Simulation summary

1. monoclinic ZrO$_2$, Al$_\text{Zr}$-H$_\text{i}$ complex, charge -1, spin 1/2, about C1 symmetry, nucleus: Zr with 7 O at 2.07 to 2.32 Å, 3.32 Å from the atom with the most spin: DD-PBE0 on HSE06 geometries (remark: hardly checked against measurements for such a metal; this charge is never the stable one; the orbital term is left out, and may be large; the isotropic part lacks core polarization) axial ⁹¹Zr hyperfine coupling b (A∥ = a + 2b) -2.33 MHz